Calculated properties

Compound & Functional & Result \\
\hline
substitutional Ga on Ge site 4 (3 Ti, 2 Ge and 2 Si neighbors) in the amorphous Ti$_{0.33}$(Si,Ge)0.67 contact film on Si$_{0.5}$Ge$_{0.5}$ (sample 3) & HSE06 with spin–orbit coupling & segregation energy from the bulk -0.906 eV; shift of the electron barrier 0.122 eV \\
Sb for Ge in plane 4 (site 3, with 1 Ge and 3 Si as neighbours) at a contact of amorphous Ti0.50(Si,Ge)0.50 on Si0.5Ge0.5, sample 2 & r2SCAN (VASP, relaxed, force limit: 0.015, spin orbit: False) & segregation energy from the bulk -0.314 eV; shift of the electron barrier -0.469 eV; volume added by the dopant 9.30 Å³ \\